First-principles data

We ran PBEsol+SOC on NaMoCl6 (R-3, #148) and found that its magnetic moment is 0.12 μB/atom. We ran DFT-LDA on MnAu2Ga (Fm-3m, #225) (-1.2% uniaxial deformation along [110]) and found that its magnetic moment is 0.97 μB/atom. When MoAu5 (Cmmm, #65) is calculated with HSE06 hybrid DFT (remark: not the ground state), the magnetic moment is 0.61 μB/atom. We ran AM05+SOC on BaIrF6 (R-3m) (+1.5% biaxial strain in the (11-20) plane) (remark: doubtful: the run may have ended in a false, metastable or unconverged electronic or spin state) and found that its magnetic moment is 0.00 μB/atom. We ran TASK on MnFeCoNi (I-4m2, #119) and found that its magnetic moment is 2.21 μB/atom. In the lab, MnFeCoNi (fcc, Fm-3m) shows a saturation moment per atom of 0.19 μB (as-cast, not at 0 K). We ran PBEsol+SOC on CsLiMnTe2 (I-4m2, #119) (remark: not the ground state) and found that its magnetic moment is 1.00 μB/atom. When PrInSe2 (Amm2) is calculated with DFT (PBEsol), the magnetic moment is 0.52 μB/atom. When NiCo5 (P2/m, #10) is calculated with optB86b-vdW, the magnetic moment is 1.44 μB/atom. We ran SOGGA on GdCoSi (P4/nmm, #129) and found that its magnetic moment is 2.41 μB/atom. We ran rev-vdW-DF2 on Co3Ag2Cu (C2/m, #12) (in the unit cell of Co3Ag2Al) and found that its magnetic moment is 0.81 μB/atom. When BaCrNiAs2 (I-4m2, #119) (pressure: 16 GPa) is calculated with HSE06 hybrid DFT (remark: doubtful), the magnetic moment is 0.40 μB/atom. When Mn3ZnO4 (P-43m) is calculated with r²SCAN+rVV10 (remark: not the ground state), the magnetic moment is 1.88 μB/atom.